## MgYPt2, (110)-cut slab, thickness of about 7 Å, with substitution of the outermost Mg by In
DFT-PBEsol results
average nearest-neighbor distance: 2.801 Å
vertical distance between the top and bottom atoms: 5.126 Å
substituent–host NN distance in the slab: 2.827 Å

## tetragonal UCoP2 in P4/nmm, (100) facet, d_slab = 7.3 Å
DFT-PBEsol results
average nearest-neighbor distance: 2.406 Å
film thickness (nucleus to nucleus): 5.643 Å
minimum interatomic distance: 2.187 Å

## BaSr2Cu, (11-20)-cut slab, about 9 Å thick, orientation given in the ordered crystal's axes, with calcium in place of the outermost barium
DFT-PBEsol results
average nearest-neighbor distance: 3.217 Å
vertical distance between the top and bottom atoms: 6.721 Å
substituent–host NN distance in the slab: 3.900 Å

## UBi2O6 in P-3m1, (11-20) surface, 3.9 Å film
hybrid DFT (HSE06) results
average nearest-neighbor distance: 2.090 Å
film thickness (nucleus to nucleus): 2.432 Å
minimum interatomic distance: 1.986 Å

## MgLa2SnO6 in R-3, (11-20) surface, 8.5 Å film
hybrid DFT (HSE06) results
average nearest-neighbor distance: 2.074 Å
film thickness (nucleus to nucleus): 7.750 Å
minimum interatomic distance: 1.977 Å

## rhombohedral Mg3Bi2 in R-3c, (0001) facet, d_slab = 14.3 Å
DFT (r2SCAN) results
average nearest-neighbor distance: 2.879 Å
film thickness (nucleus to nucleus): 14.48 Å
minimum interatomic distance: 2.782 Å

## tetragonal Ba5Ag in P4/mmm, (101) facet, d_slab = 8.1 Å
DFT (r2SCAN) results
average nearest-neighbor distance: 3.628 Å
film thickness (nucleus to nucleus): 8.149 Å
minimum interatomic distance: 2.769 Å

## Li2NbO3 in C2/m, (010) surface, 13.2 Å film
hybrid DFT (HSE06) results
average nearest-neighbor distance: 1.960 Å
film thickness (nucleus to nucleus): 11.93 Å
minimum interatomic distance: 1.870 Å

## trigonal ordered InTe0.5Se0.5 in P-3m1, freestanding sheet, number of layers: 2
HSE06+D3 results
average nearest-neighbor distance: 2.739 Å
vertical distance between the top and bottom atoms: 14.36 Å
mean interlayer spacing ⟨d⟩: 9.091 Å

## tetragonal La2Ni2In in P4/mbm, (100) facet, d_slab = 7.5 Å
DFT (r2SCAN) results
average nearest-neighbor distance: 2.591 Å
film thickness (nucleus to nucleus): 6.583 Å
minimum interatomic distance: 2.443 Å

## tetragonal AgZn4 in I4/m, (110) facet, d_slab = 4.3 Å
DFT (r2SCAN) results
average nearest-neighbor distance: 2.579 Å
film thickness (nucleus to nucleus): 2.815 Å
minimum interatomic distance: 2.540 Å

## Fe4Al3, (001) film, about 10 Å thick ({100} on the underlying cubic axes), with Ga for the outermost Al
DFT-PBEsol results
average nearest-neighbor distance: 2.461 Å
vertical distance between the top and bottom atoms: 8.053 Å
substituent–host NN distance in the slab: 2.463 Å

## orthorhombic PbSn2Te3 in Immm, (100) facet, d_slab = 9.0 Å
DFT (r2SCAN) results
average nearest-neighbor distance: 2.998 Å
film thickness (nucleus to nucleus): 7.008 Å
minimum interatomic distance: 2.967 Å

## tetragonal Hf2CrSi2 in P4/mbm, (100) facet, d_slab = 6.4 Å
DFT-PBEsol results
average nearest-neighbor distance: 2.529 Å
film thickness (nucleus to nucleus): 5.228 Å
minimum interatomic distance: 2.424 Å

## PdNi2InSb in P3m1, (11-20) surface, 8.4 Å film
DFT (r2SCAN) results
average nearest-neighbor distance: 2.544 Å
film thickness (nucleus to nucleus): 6.667 Å
minimum interatomic distance: 2.425 Å

## tetragonal ScPtIn2 in I4/mmm, (100) facet, d_slab = 4.5 Å
DFT (r2SCAN) results
average nearest-neighbor distance: 2.791 Å
film thickness (nucleus to nucleus): 2.958 Å
minimum interatomic distance: 2.601 Å

## tetragonal Hf2FePtSb2 in I-42d, (110) facet, d_slab = 10.9 Å
DFT-PBEsol results
average nearest-neighbor distance: 2.570 Å
film thickness (nucleus to nucleus): 9.239 Å
minimum interatomic distance: 2.442 Å

## trigonal MgYAlGe2 in P3m1, (11-20) facet, d_slab = 6.4 Å
DFT (r2SCAN) results
average nearest-neighbor distance: 2.633 Å
film thickness (nucleus to nucleus): 4.857 Å
minimum interatomic distance: 2.517 Å

## rhombohedral Sc3HfPd4 in R-3m, (11-20) facet, d_slab = 9.3 Å
DFT (r2SCAN) results
average nearest-neighbor distance: 2.708 Å
film thickness (nucleus to nucleus): 7.180 Å
minimum interatomic distance: 2.674 Å

## CoNi2, (0001) film, about 12 Å thick ({111} on the underlying cubic axes), with Pt for the outermost Ni
DFT-PBEsol results
average nearest-neighbor distance: 2.432 Å
vertical distance between the top and bottom atoms: 10.44 Å
substituent–host NN distance in the slab: 2.648 Å

## MgCu4P2, (001)-cut slab, about 9 Å thick, orientation given in the ordered crystal's axes, with cadmium in place of the outermost magnesium
DFT-PBEsol results
average nearest-neighbor distance: 2.300 Å
vertical distance between the top and bottom atoms: 7.901 Å
substituent–host NN distance in the slab: 2.505 Å

## monoclinic Y6GeTe3Se2 in C2/m, (010) facet, d_slab = 12.4 Å
DFT (r2SCAN) results
average nearest-neighbor distance: 2.879 Å
film thickness (nucleus to nucleus): 10.96 Å
minimum interatomic distance: 2.737 Å

## monoclinic Au3Ag2CuIn2 in Cm, (010) facet, d_slab = 4.5 Å
DFT-PBEsol results
average nearest-neighbor distance: 2.671 Å
film thickness (nucleus to nucleus): 3.726 Å
minimum interatomic distance: 2.348 Å

## tetragonal WMo4Si3 in I4/mcm, (101) facet, d_slab = 8.7 Å
DFT (r2SCAN) results
average nearest-neighbor distance: 2.517 Å
film thickness (nucleus to nucleus): 7.403 Å
minimum interatomic distance: 2.476 Å

## trigonal CoCl3 in P-31m, freestanding sheet, number of layers: 4
r²SCAN+rVV10 results
average nearest-neighbor distance: 2.238 Å
vertical distance between the top and bottom atoms: 19.75 Å
mean interlayer spacing ⟨d⟩: 5.739 Å

## Sc5Si2Te2, (001)-cut slab, about 11 Å thick, orientation given in the ordered crystal's axes, with yttrium in place of the outermost scandium
DFT-PBEsol results
average nearest-neighbor distance: 2.723 Å
vertical distance between the top and bottom atoms: 9.855 Å
substituent–host NN distance in the slab: 2.724 Å

## ordered GaP0.5Sb0.5, (010)-cut slab, ~7 Å slab cut parallel to {11-20} of the hexagonal parent structure, with B occupying the outermost Ga sites
DFT-PBEsol results
average nearest-neighbor distance: 2.130 Å
vertical distance between the top and bottom atoms: 5.148 Å
substituent–host NN distance in the slab: 1.937 Å

## tetragonal Nb4Mn5Al in P4/mmm, (110) facet, d_slab = 6.4 Å
DFT-PBEsol results
average nearest-neighbor distance: 2.544 Å
film thickness (nucleus to nucleus): 4.527 Å
minimum interatomic distance: 2.490 Å

## orthorhombic ordered Ga0.4Al0.6P0.2As0.8 in Imm2, (100) facet, d_slab = 8.0 Å
hybrid DFT (HSE06) results
average nearest-neighbor distance: 2.409 Å
film thickness (nucleus to nucleus): 6.606 Å
minimum interatomic distance: 2.335 Å

## tetragonal Ir8Cu in I4/mmm, (100) facet, d_slab = 8.1 Å
DFT (r2SCAN) results
average nearest-neighbor distance: 2.588 Å
film thickness (nucleus to nucleus): 6.572 Å
minimum interatomic distance: 2.568 Å

## In2Al3As5 in Cm, (010) surface, 4.1 Å film
hybrid DFT (HSE06) results
average nearest-neighbor distance: 2.438 Å
film thickness (nucleus to nucleus): 2.886 Å
minimum interatomic distance: 2.388 Å

## tetragonal Cd2GeSe4 in I-42m, (101) facet, d_slab = 21.0 Å
hybrid DFT (HSE06) results
average nearest-neighbor distance: 2.436 Å
film thickness (nucleus to nucleus): 20.00 Å
minimum interatomic distance: 2.309 Å